First-principles data

Q: What does r2SCAN meta-GGA give for an In atom (bonded to 6 O at 2.08 to 2.40 Å) (the lower in coupling of 2 such) in amorphous phase of In-Ga-Zn-O with 4:2:3 cation stoichiometry (defect-free, quenched sample 2) (remark: such values missed their lab check, which had only other elements; a learned potential made the glass)?
A: The ¹¹⁵In quadrupolar coupling constant C_Q is -251 MHz and the quadrupole asymmetry parameter η is 0.27.

Q: What does LAK on r2SCAN geometries give for an In atom (with a share of the trapped electrons; neighbours O at 2.09, 2.30 and 2.31 Å; nearest metal Zn at 2.66 Å; 1.48 Å from the defect) at an O vacancy (charge 0; the missing O was bonded to 2 In and 2 Zn; nearest metals In at 1.5 Å, Zn at 1.9 Å, In at 2.6 Å, Zn at 3.0 Å and Zn at 3.0 Å) in amorphous In-Zn oxide (In:Zn = 1:2) (remark: such values missed their lab check, which had only other elements; a learned potential made the glass)?
A: The ¹¹⁵In quadrupolar coupling constant C_Q is -469 MHz and the quadrupole asymmetry parameter η is 0.75.

Q: What does LAK on r2SCAN geometries give for an In atom (bonded to 6 O; 2.79 Å from the defect) at interstitial H (charge +1; as a hydroxyl; nearest metals In at 2.4 Å, In at 2.4 Å, In at 2.8 Å, In at 2.9 Å and In at 3.3 Å) in amorphous In2O3 (remark: such values missed their lab check, which had only other elements; a learned potential made the glass)?
A: The ¹¹⁵In quadrupolar coupling constant C_Q is -135 MHz.

Q: What does LAK on r2SCAN geometries give for an In atom (neighbours O at 2.03, 2.05 and 2.05 Å; H at 1.81 Å; nearest metal Zn at 3.10 Å; 1.81 Å from the defect) at an O vacancy holding one H (charge +1; as H on metal; the missing O was bonded to 1 In, 1 Ga and 2 Zn; nearest metals In at 2.0 Å, Zn at 2.3 Å, Zn at 2.4 Å, Ga at 2.7 Å and Zn at 3.5 Å) in amorphous phase of In-Ga-Zn-O with 1:1:2 cation stoichiometry (remark: such values missed their lab check, which had only other elements; a learned potential made the glass; includes a lasting rearrangement of the glass)?
A: The ¹¹⁵In quadrupolar coupling constant C_Q is 116 MHz and the quadrupole asymmetry parameter η is 0.89.

Task: estimate the HSE06 on r2SCAN geometries result for an In atom (bonded to 5 O; to 6 O without the defect; 2.65 Å from the defect) at an O vacancy (charge +2; the missing O was bonded to 4 In; nearest metals In at 2.4 Å, Ga at 2.4 Å, In at 2.6 Å, In at 2.7 Å and In at 2.7 Å) in amorphous In-Ga-Zn oxide (In:Ga:Zn = 3:1:1) (remark: such values missed their lab check, which had only other elements; a learned potential made the glass; the structure isn't a minimum in HSE06).
Answer: ¹¹⁵In quadrupolar coupling constant C_Q 216 MHz

Task: estimate the HSE06 on r2SCAN geometries result for an In atom (bonded to 6 O; 3.43 Å from the defect) at an O vacancy holding two H (charge 0; as two H on metals; the missing O was bonded to 1 In, 1 Ga and 2 Zn; nearest metals In at 1.9 Å, Ga at 2.0 Å, Zn at 2.1 Å, Zn at 2.2 Å and Zn at 3.6 Å) in amorphous phase of In-Ga-Zn-O with 2:1:1 cation stoichiometry (remark: such values missed their lab check, which had only other elements; a learned potential made the glass).
Answer: ¹¹⁵In quadrupolar coupling constant C_Q -150 MHz

Q: What does LAK on r2SCAN geometries give for an In atom (bonded to 6 O; 2.85 Å from the defect) at interstitial H (charge +1; as a hydroxyl; nearest metals In at 2.7 Å, Ga at 2.7 Å, In at 2.7 Å, Ga at 2.8 Å and In at 2.9 Å) in amorphous In-Ga oxide (In:Ga = 1:1) (remark: such values missed their lab check, which had only other elements; a learned potential made the glass; includes a lasting rearrangement of the glass)?
A: The ¹¹⁵In quadrupolar coupling constant C_Q is 197 MHz.

Q: What does LAK on r2SCAN geometries give for an In atom (bonded to 5 O at 2.07 to 2.29 Å) in low-density a-InGaZnO4 (ρ = 5.24 g/cm³) (defect-free, quenched sample 5) (remark: such values missed their lab check, which had only other elements; a learned potential made the glass)?
A: The ¹¹⁵In quadrupolar coupling constant C_Q is -172 MHz.

Task: estimate the HSE06 on r2SCAN geometries result for an In atom (bonded to 6 O; to 5 O without the defect; 2.69 Å from the defect) at interstitial H (charge +1; as a hydroxyl; nearest metals Zn at 2.3 Å, In at 2.6 Å, In at 2.7 Å, In at 2.8 Å and In at 2.9 Å) in amorphous phase of In-Ga-Zn-O with 5:1:3 cation stoichiometry (remark: such values missed their lab check, which had only other elements; a learned potential made the glass; the sign means little, as η is near 1).
Answer: ¹¹⁵In quadrupolar coupling constant C_Q 235 MHz

Q: What does LAK on r2SCAN geometries give for an In atom (bonded to 5 O; 3.67 Å from the defect) at an O vacancy holding two H (charge +2; as one H on metal and a hydroxyl; the missing O was bonded to 2 In, 1 Ga and 1 Zn; nearest metals In at 2.1 Å, Zn at 2.2 Å, In at 2.2 Å, Ga at 2.4 Å and Ga at 3.7 Å) in amorphous phase of In-Ga-Zn-O with 10:1:1 cation stoichiometry (remark: such values missed their lab check, which had only other elements; a learned potential made the glass; the sign means little, as η is near 1)?
A: The ¹¹⁵In quadrupolar coupling constant C_Q is 162 MHz.

Task: estimate the r2SCAN meta-GGA result for an In atom (with a share of the trapped electrons; neighbours O at 2.13, 2.13 and 2.14 Å; nearest metal In at 2.76 Å; 3.46 Å from the defect) at interstitial H (charge -1; as a hydroxyl; nearest metals Zn at 2.4 Å, Zn at 2.4 Å, Ga at 3.1 Å, In at 3.4 Å and Ga at 3.4 Å) in amorphous phase of In-Ga-Zn-O with 1:1:4 cation stoichiometry (remark: such values missed their lab check, which had only other elements; a learned potential made the glass; metals trap two of the electrons, and in HSE06 such forms are almost never as stable as charge +1).
Answer: ¹¹⁵In quadrupolar coupling constant C_Q -360 MHz and quadrupole asymmetry parameter η 0.38

Task: estimate the LAK on r2SCAN geometries result for an In atom (bonded to 5 O; to 6 O without the defect; 2.38 Å from the defect) at an O vacancy (charge +2; the missing O was bonded to 4 In; nearest metals In at 2.4 Å, In at 2.6 Å, In at 2.6 Å, In at 2.7 Å and Ga at 3.8 Å) in amorphous phase of In-Ga-Zn-O with 3:2:1 cation stoichiometry (remark: such values missed their lab check, which had only other elements; a learned potential made the glass).
Answer: ¹¹⁵In quadrupolar coupling constant C_Q 248 MHz

Task: estimate the HSE06 on r2SCAN geometries result for an In atom (bonded to 5 O; to 6 O without the defect; 3.30 Å from the defect) at interstitial H (charge -1; as H on metal; nearest metals Zn at 1.7 Å, In at 2.0 Å, Zn at 2.7 Å, In at 2.8 Å and In at 3.2 Å) in amorphous ternary oxide containing indium and zinc in a mole ratio of 2 to 1 (remark: such values missed their lab check, which had only other elements; a learned potential made the glass; usually not the lowest form at this charge; the sign means little, as η is near 1).
Answer: ¹¹⁵In quadrupolar coupling constant C_Q -173 MHz

Q: What does HSE06 on r2SCAN geometries give for an In atom (bonded to 6 O; 2.79 Å from the defect) at interstitial H (charge -1; as a hydroxyl; nearest metals In at 2.6 Å, In at 2.6 Å, Zn at 2.7 Å, In at 2.8 Å and In at 2.8 Å) in amorphous In-Ga-Zn oxide (In:Ga:Zn = 4:1:1) (remark: such values missed their lab check, which had only other elements; a learned potential made the glass; metals trap two of the electrons, and in HSE06 such forms are almost never as stable as charge +1)?
A: The ¹¹⁵In quadrupolar coupling constant C_Q is -118 MHz.

Task: estimate the r2SCAN meta-GGA result for an In atom (bonded to 5 O at 2.10 to 2.17 Å) in amorphous ternary oxide containing indium and gallium in a mole ratio of 3 to 1 (defect-free, quenched sample 4) (remark: such values missed their lab check, which had only other elements; a learned potential made the glass).
Answer: ¹¹⁵In quadrupolar coupling constant C_Q 185 MHz and quadrupole asymmetry parameter η 0.37

Q: What does r2SCAN meta-GGA give for an In atom (bonded to 6 O; 3.72 Å from the defect) at an O vacancy (charge 0; the missing O was bonded to 1 In and 2 Ga; nearest metals Ga at 2.0 Å, In at 2.1 Å, Ga at 2.3 Å, In at 2.4 Å and In at 3.2 Å) in amorphous ternary oxide containing indium and gallium in a mole ratio of 2 to 1 (remark: such values missed their lab check, which had only other elements; a learned potential made the glass)?
A: The ¹¹⁵In quadrupolar coupling constant C_Q is -361 MHz and the quadrupole asymmetry parameter η is 0.29.

Q: What does LAK on r2SCAN geometries give for an In atom (bonded to 6 O; 2.82 Å from the defect) at an O vacancy holding two H (charge +2; as one H on metal and a hydroxyl; the missing O was bonded to 1 In, 1 Ga and 2 Zn; nearest metals Ga at 1.7 Å, Zn at 2.1 Å, Zn at 2.3 Å, In at 2.8 Å and Ga at 3.5 Å) in amorphous In-Ga-Zn oxide (In:Ga:Zn = 1:3:2) (remark: such values missed their lab check, which had only other elements; a learned potential made the glass)?
A: The ¹¹⁵In quadrupolar coupling constant C_Q is 373 MHz.

Task: estimate the r2SCAN with semicore states result for an In atom (bonded to 5 O at 2.05 to 2.30 Å) in amorphous phase of In-Ga-Zn-O with 2:2:1 cation stoichiometry (defect-free, quenched sample 5) (remark: such values missed their lab check, which had only other elements; a learned potential made the glass).
Answer: ¹¹⁵In quadrupolar coupling constant C_Q -187 MHz

Q: What does r2SCAN meta-GGA give for an In atom (bonded to 5 O; 3.96 Å from the defect) at interstitial H (charge +1; as a hydroxyl; nearest metals In at 2.3 Å, Zn at 2.5 Å, In at 2.6 Å, In at 2.6 Å and In at 2.9 Å) in amorphous ternary oxide containing indium and zinc in a mole ratio of 1 to 1 (remark: such values missed their lab check, which had only other elements; a learned potential made the glass)?
A: The ¹¹⁵In quadrupolar coupling constant C_Q is 177 MHz and the quadrupole asymmetry parameter η is 0.13.

Task: estimate the LAK on r2SCAN geometries result for an In atom (bonded to 5 O; 3.45 Å from the defect) at interstitial H (charge -1; as H on metal; nearest metals Zn at 1.6 Å, Zn at 1.7 Å, In at 2.7 Å, In at 3.4 Å and Ga at 3.6 Å) in amorphous phase of In-Ga-Zn-O with 5:1:6 cation stoichiometry (remark: such values missed their lab check, which had only other elements; a learned potential made the glass; usually not the lowest form at this charge; includes a lasting rearrangement of the glass).
Answer: ¹¹⁵In quadrupolar coupling constant C_Q 359 MHz

Task: estimate the LAK on r2SCAN geometries result for an In atom (bonded to 5 O at 2.09 to 2.22 Å) in amorphous ternary oxide containing indium and zinc in a mole ratio of 1 to 5 (defect-free, quenched sample 2) (remark: such values missed their lab check, which had only other elements; a learned potential made the glass).
Answer: ¹¹⁵In quadrupolar coupling constant C_Q 126 MHz

Q: What does HSE06 on r2SCAN geometries give for an In atom (bonded to 6 O at 2.08 to 2.28 Å) in amorphous phase of In-Ga-Zn-O with 2:3:1 cation stoichiometry (defect-free, quenched sample 2) (remark: such values missed their lab check, which had only other elements; a learned potential made the glass)?
A: The ¹¹⁵In quadrupolar coupling constant C_Q is 198 MHz.